Simulation summary

[r2SCAN] Sc5NS4 in No. 87: second-order elastic constant C11 = 207 GPa, second-order elastic constant C12 = 61.1 GPa, second-order elastic constant C13 = 41.2 GPa, second-order elastic constant C33 = 256 GPa, second-order elastic constant C44 = 57.7 GPa, second-order elastic constant C66 = 57.7 GPa
[r2SCAN] orthorhombic potassium cyanide in No. 59: second-order elastic constant C44 = 2.9 GPa, second-order elastic constant C55 = 4.1 GPa, second-order elastic constant C66 = 4.6 GPa
[r2SCAN] Zn4Ag2Pd in No. 10: second-order elastic constant C44 = 21.0 GPa, second-order elastic constant C55 = 42.0 GPa, second-order elastic constant C66 = 9.2 GPa, second-order elastic constant C15 = -2.1 GPa, second-order elastic constant C25 = -6.0 GPa, second-order elastic constant C35 = 18.1 GPa
[r²SCAN+U] Cs2V3O8 in P4bm: second-order elastic constant C11 = 108 GPa, second-order elastic constant C12 = 53.0 GPa, second-order elastic constant C13 = 22.8 GPa, second-order elastic constant C33 = 39.7 GPa, second-order elastic constant C44 = 15.0 GPa, second-order elastic constant C66 = 35.1 GPa
[r2SCAN] Sn2IrLa in No. 71: second-order elastic constant C11 = 162 GPa, second-order elastic constant C12 = 51.7 GPa, second-order elastic constant C13 = 75.2 GPa, second-order elastic constant C22 = 208 GPa, second-order elastic constant C23 = 62.4 GPa, second-order elastic constant C33 = 157 GPa
[r2SCAN] Ca2BiGaO6 in P21/c: second-order elastic constant C46 = 7.4 GPa
[r²SCAN+U] VMnCa2O7 in No. 8: second-order elastic constant C46 = 18.4 GPa
[r2SCAN] Pb3Ba2O8 in No. 12: second-order elastic constant C11 = 116 GPa, second-order elastic constant C12 = 50.1 GPa, second-order elastic constant C13 = 65.6 GPa, second-order elastic constant C22 = 144 GPa, second-order elastic constant C23 = 86.6 GPa, second-order elastic constant C33 = 136 GPa
[r2SCAN] Co3Hf2Y in No. 123: second-order elastic constant C11 = 236 GPa, second-order elastic constant C12 = 74.9 GPa, second-order elastic constant C13 = 64.7 GPa, second-order elastic constant C33 = 248 GPa, second-order elastic constant C44 = 64.1 GPa, second-order elastic constant C66 = 72.8 GPa
[r²SCAN+U] MoTaCa2O6 in No. 12: second-order elastic constant C46 = -20.8 GPa
[r²SCAN+U] MnNi3Mg3O8 in No. 166: second-order elastic constant C11 = 312 GPa, second-order elastic constant C12 = 104 GPa, second-order elastic constant C13 = 93.2 GPa, second-order elastic constant C33 = 305 GPa, second-order elastic constant C44 = 103 GPa, second-order elastic constant C14 = 2.4 GPa
[r2SCAN] Al4Cu3PdY2 in No. 115: second-order elastic constant C11 = 154 GPa, second-order elastic constant C12 = 65.7 GPa, second-order elastic constant C13 = 88.8 GPa, second-order elastic constant C33 = 142 GPa, second-order elastic constant C44 = 52.3 GPa, second-order elastic constant C66 = 48.8 GPa
[r2SCAN] HfZrAsP in P63mc: second-order elastic constant C11 = 216 GPa, second-order elastic constant C12 = 90.4 GPa, second-order elastic constant C13 = 99.2 GPa, second-order elastic constant C33 = 250 GPa, second-order elastic constant C44 = 127 GPa
[r2SCAN] NiRh2Ge in No. 225: second-order elastic constant C11 = 281 GPa, second-order elastic constant C12 = 194 GPa, second-order elastic constant C44 = 101 GPa
[r2SCAN] InCuIrNb in No. 216: second-order elastic constant C11 = 202 GPa, second-order elastic constant C12 = 194 GPa, second-order elastic constant C44 = 85.7 GPa
[r2SCAN] GaScBa2O5 in No. 74: second-order elastic constant C44 = 58.4 GPa, second-order elastic constant C55 = 59.1 GPa, second-order elastic constant C66 = 62.0 GPa